Simulation summary

DFT (r2SCAN) gives D019 Fe3Ge (space group No. 194) a shear modulus of 57 GPa and a Young's modulus of 151 GPa.
DFT (r2SCAN) predicts that Al7BN8 (space group No. 8) has a shear modulus of 139 GPa and a Young's modulus of 344 GPa.